Computed values

clean NiAl(110), O atom (bonded to H and O, and to Al of the surface) of intact adsorbed H2O2, adsorbed at a surface density of 1.08 × 10¹⁴ per cm² by RPBE ΔSCF on r²SCAN+rVV10 geometries (remark: its lab check passed, but had no case like this; at best metastable, as a reacted form is lower) → core-level O 1s binding energy (from the Fermi level, calibrated to one measured line) 533.22 eV
bare NiSi(010), in the setting Pnma, whose b is the shortest axis, surface Si atom (bonded to 4 Ni and Si, and to S of the adsorbate; 0.1 Å above the adsorbate-free surface's top heavy atom) beside reacted H2S (split into SH (on Si) and H (on Si)), coverage 0.89 per nm² by r²SCAN ΔSCF on r²SCAN+rVV10 geometries (remark: its lab check passed, but had no case like this; the thin slab distorts; the surface is metastable, as it has a lower form; other products may be lower) → core-level Si 2p3/2 binding energy (from the Fermi level, calibrated to one measured line) 99.55 eV, core-level Si 2p3/2 binding-energy shift (relative to the substrate's own line) -0.02 eV, initial-state part of the Si 2p3/2 shift (relative to the substrate's own line) -0.09 eV, final-state (screening) part of the Si 2p3/2 shift (relative to the substrate's own line) 0.07 eV
OsHf (space group No. 221), relaxed using the r2SCAN functional by r²SCAN + Boltzmann transport with a constant mean free path (remark: not checked against measurements) → transverse orbital magnetoresistance Δρ/ρ (averaged over three axes, with field times mean free path at 100 T nm) 1.4 %, transverse orbital magnetoresistance Δρ/ρ (averaged over three axes, with field times mean free path at 1000 T nm) 60 %, longitudinal orbital magnetoresistance Δρ/ρ (averaged over three axes, with field times mean free path at 100 T nm) 0.17 %, longitudinal orbital magnetoresistance Δρ/ρ (averaged over three axes, with field times mean free path at 1000 T nm) 2.2 %
gas-phase reaction TaCl4(OtBu) → TaCl4(OH) + Me2C=CH2 by CCSD(T)//PBE0-D3(BJ) (remark: not checked against measurements) → reaction enthalpy at 298 K 100.8 kJ/mol
amorphous InGaZnO4 (cooled at 3 K/ps), In atom (neighbours O at 2.01, 2.03 and 2.16 Å; H at 1.84 Å; nearest metal Zn at 3.27 Å; 1.84 Å from the defect) at an O vacancy holding two H (charge +2; as one H on metal and a hydroxyl; the missing O was bonded to 2 In and 1 Zn; nearest metals In at 2.1 Å, Zn at 2.1 Å, In at 2.2 Å, Ga at 2.9 Å and Zn at 3.4 Å) by r²SCAN ΔSCF (remark: not checked against measurements; a learned potential made the glass; without the cell's charged background, about 0.2 eV higher per unit of positive charge) → core-level In 3d binding-energy shift (relative to its element's mean in the defect-free film) 0.40 eV
diamond cubic elemental silicon, rhodium at a substitutional site, charge state +1, free-carrier scattering neglected, defect concentration 1 × 10²⁰ cm⁻³ by HSE06 (partly with r²SCAN force constants) + T-matrix and Boltzmann transport (remark: the same calculation in r2SCAN missed its lab check on dopants that give free carriers; from a small supercell, whose images affect the defect strongly) → lattice thermal conductivity at 300 K (free paths limited by boundaries to 20 nm) 13.6 W/(m K), lattice thermal conductivity at 300 K (free paths limited by boundaries to 100 nm) 26.1 W/(m K), lattice thermal conductivity at 300 K (free paths limited by boundaries to 1000 nm) 40.5 W/(m K)
beta-Si3N4 (space group P63/m), interstitial Rh, charge -1, atom: Si with 4 N at 1.76 to 1.81 Å and 1 Rh at 2.46 Å, 2.5 Å from the defect by HSE06 ΔSCF on r²SCAN geometries (remark: such values missed their lab check; the frozen core may make Si's shifts 10 to 20% too large) → core-level Si 2p binding-energy shift (relative to the perfect crystal) -0.94 eV
gas-phase dissociation BH2(iPr) → BH2 + iPr by CCSD(T)//ωB97X-D3(BJ) (remark: not checked against measurements) → bond dissociation energy at 0 K 4.17 eV
wurtzite AlN co-doped with Mg (25% of cation sites) and Ta (12.5% of cation sites), (0001)-oriented film at -1% biaxial strain, single Al30Mg12Ta6N48 special quasirandom structure, monodomain by r²SCAN+rVV10 → clamped-ion piezoelectric constant e33 -0.51 C/m², internal-strain part of the piezoelectric constant e33 2.27 C/m², clamped-ion elastic constant C33 420 GPa
moly disilicide (space group No. 139), substitutional aluminum on the silicon site by LAK + defect scattering theory (remark: not checked against measurements; only the initial slope, as a whole at.% may add far less; may not be converged with the cell's size) → residual resistivity in the dilute limit (averaged over directions) 19.8 μΩ cm per at.%
CF adsorbed on bare C54-TiSi2(001), coverage 0.64 per nm², reacted: split into C (on Si and Ti) and F (on Ti), 1 C-F bond opened by optB88-vdW (remark: not checked against measurements; the thin slab distorts; the surface is metastable, as it has a lower form; other products may be lower) → reactive adsorption energy from the gas (negative if exothermic) -7.55 eV
W45B30N25 in amorphous form, prepared by the melt-quenching technique by r²SCAN on PBEsol geometries (remark: some light atoms bonded to each other; a learned potential made the glass) → density of states at the Fermi level 0.31 states/(eV atom)
aqueous conversion of [ZrF2(H2O)6]²⁺ (dodecahedral, singlet) to [ZrF2(H2O)5]²⁺ (capped trigonal prismatic, singlet), mass-balanced with liquid-phase water by PBE0-D3(BJ)/SMD//B3LYP-D4 with no outer waters (remark: not checked against measurements) → standard Gibbs energy change at 25 °C -1.6 kJ/mol
noncentrosymmetric orthorhombic Pca2₁ polymorph of ZrO2, (011) layer biaxially strained by -2% by r²SCAN+rVV10 → mean Bader charge of Zr 2.69 e, mean Bader charge of O -1.34 e
clean (10-10)-oriented slab of wurtzite ZnO, reaction Zn* + SiCl4(g) → [1 Si in Zn's place, with 2 Cl adsorbed]* + ZnCl2(g) at a top Zn atom (originally bonded to 3 O), in-plane supercell area: 1.34 nm2 by ωB97M-V//r²SCAN+rVV10 (remark: not checked against measurements) → reaction energy of the conversion -3.31 eV
Mo(110), with half a layer of O in threefold hollows (2×1), surface Mo atom (bonded to O and 10 Mo, and to O of the adsorbate; 1.1 Å below the adsorbate-free surface's top heavy atom) beside intact adsorbed SiMe3(OMe), coverage 0.89 per nm² by r²SCAN on r²SCAN+rVV10 geometries (remark: at best metastable, as a reacted form is lower) → Bader charge of Mo (ground state) 0.52 e, Bader charge of Mo (with the core hole, counting its charge) 0.09 e
gaseous TiO(OH), name: hydroxooxotitanium by r²SCAN-D4//ωB97X-D3(BJ) (remark: not checked against measurements) → vertical ionization energy 7.63 eV, adiabatic ionization energy 6.97 eV, vertical electron affinity 1.06 eV
gas-phase dissociative electron attachment e⁻ + LaCl2(NHMe) → LaCl(NHMe) + Cl⁻ by CCSD(T)//ωB97X-D3(BJ) (remark: not checked against measurements) → thermochemical threshold energy at 0 K 1.83 eV
aqueous cleavage of the Si-O bond of Si(OH)-O at a corner of the prism Si6O9, on the edge between its two triangles, whose other corners bear H (a cluster model of SiO2) by H3PO4, 3 extra explicit H2O, [etchant] = 1 M, associative pathway by PBE0-D3(BJ)/SMD//B3LYP-D4 (remark: this method missed its lab check; the change with temperature is unreliable) → log10 of the Eyring rate per bond in s⁻¹ (80 °C, 1 mol/L of etchant) -1.4, log10 of the Eyring rate per bond in s⁻¹ (160 °C, 1 mol/L of etchant) -0.8
gas-phase reaction Nb(CH3O)5 → Nb(CH3O)4 + CH3O by a collision-limit estimate on ωB97M-V//PBE0-D3(BJ) with Lindemann falloff (remark: not checked against measurements) → log10 of an upper bound on the rate constant in s⁻¹ (300 °C, in 100 Pa of N2) -14.0
isolated F⁰–Sr⁰ atom pair, CM-frame energies, classical scattering off the repulsive wall of the lowest electronic state found by scalar-relativistic LDA (remark: not checked against measurements) → momentum-transfer cross section (at 100 eV) 2.73 Å², momentum-transfer cross section (at 300 eV) 1.66 Å², momentum-transfer cross section (at 1000 eV) 0.821 Å², momentum-transfer cross section (at 3000 eV) 0.368 Å²
gas-phase dissociation tBuCOOH → CH3C(CH2)(CH3)C(O)OH + H, parent molecule: pivalic acid by B2GP-PLYP-D3(BJ)//ωB97X-D3(BJ) (remark: not checked against measurements) → bond dissociation energy at 0 K 4.25 eV
gas-phase reaction WMe6 + H2O → WMe5(OH) + CH4 by PBE0-D3(BJ) (remark: not checked against measurements) → reaction enthalpy at 298 K -132.3 kJ/mol, reaction entropy at 298 K and 1 bar -3 J/(mol K)
amorphous In-Ga-Zn-O (In:Ga:Zn = 10:1:1), In atom (bonded to 6 O at 2.03 to 2.64 Å), defect-free quenched configuration #3 by r²SCAN with semicore states (remark: such values missed their lab check, which had only other elements; a learned potential made the glass) → quadrupole coupling C_Q of ¹¹⁵In -288 MHz